At the DFT-HSE06 level, Ta at the Hf position paired with La at the Hf position in ZrHfO4 (Pc) (polar orthorhombic phase, Hf and Zr in alternate (001) planes, charge +1, spin 1/2, about C1 symmetry, nucleus: Zr with 7 O at 2.03 to 2.29 Å, 4.03 Å from the atom with the most spin) (remark: a lower, rearranged state exists; the isotropic part is numerically unsure by about 3 MHz; the isotropic part lacks core polarization) shows a ⁹¹Zr Fermi contact term A_iso of -14.0 MHz.
At the PBEsol on HSE06 geometries level, Se at the O position in monoclinic ZrO2 (charge -1, spin 1/2, on the O site with 3 Zr at a mean 2.09 Å, about C1 symmetry, nucleus: Zr with 7 O at 2.06 to 2.29 Å, 3.13 Å from the atom with the most spin) (remark: hardly checked against measurements for such a metal; much of the isotropic part may be the PAW potential's error; the isotropic part is numerically unsure by about 3 MHz; the orbital term is left out, and may be large; the isotropic part lacks core polarization) shows a ⁹¹Zr Fermi contact term A_iso of 21.1 MHz.
According to DD-PBE0 on HSE06 geometries, the H interstitial paired with Y at the Zr position in ZrSiO4 (I41/amd) (charge -1, spin 1/2, about C1 symmetry, nucleus: Zr with 8 O at 2.16 to 2.35 Å and 1 H at 2.55 Å, with the most spin) (remark: hardly checked against measurements for such a metal; this charge is never the stable one; much of the isotropic part may be the PAW potential's error; the isotropic part is numerically unsure by about 3 MHz; the orbital term is left out, and may be large; the isotropic part lacks core polarization) has a ⁹¹Zr Fermi contact term A_iso of 179 MHz.
According to r²SCAN on HSE06 geometries, O on N's site next to Zr on Al's site in wurtzite AlN (P63mc) (charge 0, spin 1, about Cs symmetry, nucleus: Zr with 4 N at 2.10 to 2.69 Å and 1 O at 2.21 Å, part of the defect and with the most spin) (remark: hardly checked against measurements for such a metal; the ground state is unsure; much of the isotropic part may be the PAW potential's error; the isotropic part is numerically unsure by about 3 MHz; the orbital term is left out, and may be large; the isotropic part lacks core polarization; in a test radical the isotropic part was over 25% off the all-electron value) has a ⁹¹Zr Fermi contact term A_iso of 29.8 MHz.